Calculated properties

C7H7Cl2NO2S (P-1, #2) by r2SCAN+rVV10 -> ΔHf -0.27 eV atom⁻¹
ordered AlSI0.5Br0.5 (Cm, #8) by r2SCAN+rVV10 -> ΔHf -1.12 eV atom⁻¹